Formula & Symmetry & System & Method & Remark & Result \\
\hline
Ge3S2Se & I4/mmm & - & PET-OMat-S (machine-learned potential) & without LO-TO splitting & highest zone-center phonon 188 cm-1 \\
HfMn2Ru9 & No. 160 & - & DFT (PBE) & - & largest spin moment on one atom 2.320 μB \\
NbCo3 & No. 221 & keeping the NbRu3 lattice & SCAN & - & calculated band gap 0.00 eV \\
WMo7N8 & No. 8 & - & SevenNet-0 (machine-learned potential) & - & shear modulus (Hill average) 138.2 GPa; Young's modulus (Hill average) 366.3 GPa; Poisson's ratio (Hill average) 0.325; longitudinal speed of sound in a polycrystal 7.390 km/s; transverse speed of sound in a polycrystal 3.763 km/s; elastic Debye temperature 577.2 K \\